## F-43m InP host with carbon incorporated at 1.56% of the indium lattice positions (3.1×10²⁰ cm⁻³), q = 0 dopants in a periodic supercell, undoped-host r2SCAN+rVV10 lattice parameters, 3m site symmetry, scalar-relativistic
LAK on r²SCAN geometries results
remark: not checked against measurements; another form is close in energy, and other methods may prefer it
calculated mean energy of the minority-spin C p level in the gap relative to the VBM: 1.41 eV
calculated bottom of the minority-spin C p level in the gap above the valence band edge: 1.39 eV
calculated highest energy of the minority-spin C p-like gap state above the top of the valence band: 1.44 eV
percent occupancy of the minority-spin C p level in the forbidden gap: 0.0 %
C weight of the minority-spin C p gap level: 29 %